Computed values

crystal; space group; case; functional; result
cubic ordered Mg₀.₇₅Cd₀.₂₅Te; No. 215; Hf replacing Cd, atomically ordered alloy; r2SCAN+rVV10; "distance from the Hf atom to its nearest neighbour, Te (charge 0) 2.85 Å; displacement of the Hf atom from the lattice site (charge 0) 0.00 Å"
CdTe (cadmium telluride); -; Hf replacing Cd; DD-RSH-CAM; "distance from the Hf atom to its nearest neighbour, Te (charge +1) 2.81 Å; displacement of the Hf atom from the lattice site (charge +1) 0.05 Å"